Task: estimate the WC result for substitutional sulfur on the oxygen site (SO) (site 1 of 3) in Co₅Ba₅O₁₄ (P-3m1, no. 164) (1 in 14).
Answer: net spin magnetic moment per cell 11 μ_B and maximum site-projected spin moment 2.657 μ_B

Task: estimate the r²SCAN+D3(BJ)-ATM result for substitutional yttrium on the tin site (YSn) in ilmenite-type zinc metastannate (R-3, no. 148) (1 in 8).
Answer: net spin magnetic moment per cell 1 μ_B and maximum site-projected spin moment 0.100 μ_B